First-principles data

formula, case, functional, Wiberg bond order from Mn to oxo
aqueous [MnO4]²⁻, "tetrahedral, doublet", ωB97M-V/SMD//B3LYP-D4 with no outer waters, 1.25